Simulation summary

LDA predicts that a MgI2 bilayer with antiparallel layers shifting laterally from AbC AcB to AbC BaC stacking order (sites lettered from the bottom, anions in capitals) (remark: not checked against measurements) has an energy of a shear domain wall (Frenkel-Kontorova model) of 0.446 eV/nm, an energy of a tensile domain wall (Frenkel-Kontorova model) of 0.733 eV/nm and a width of a tensile domain wall (Frenkel-Kontorova model) of 5.38 nm.
rev-vdW-DF2 predicts that the bilayer of WSSe (Se-W-S from the bottom) over WSSe (S-W-Se from the bottom) along the sliding path from AbA BcB to AbA CaC (under a vertical pressure of 1 GPa, sites lettered from the bottom, anions in capitals) (remark: not checked against measurements; sensitive to the choice of valence shells) has an energy of a shear domain wall (Frenkel-Kontorova model) of 1.102 eV/nm, an energy of a tensile domain wall (Frenkel-Kontorova model) of 1.734 eV/nm and a width of a tensile domain wall (Frenkel-Kontorova model) of 5.75 nm.
r²SCAN+rVV10 gives a bilayer of ZrSSe (S-Zr-Se from the bottom) on ZrSSe (Se-Zr-S from the bottom) sliding from AcB CaB to AcB AbC stacking (sites lettered from the bottom, anions in capitals) (remark: not checked against measurements) an energy of a shear domain wall (Frenkel-Kontorova model) of 0.635 eV/nm, an energy of a tensile domain wall (Frenkel-Kontorova model) of 1.005 eV/nm and a width of a tensile domain wall (Frenkel-Kontorova model) of 7.43 nm.